Simulation summary

Compound	Space group	System	Theory	DOS within ~0.2 eV of EF [states/eV per atom]
tetragonal ordered Sr₃In₀.₅Al₀.₅ (100)	I4/mmm, no. 139	film 8.6 angstroms in thickness	HSE06	0.759
CaLa2Ru	C2/m	(100) surface, 12.6 Å film	r2SCAN+SOC	0.737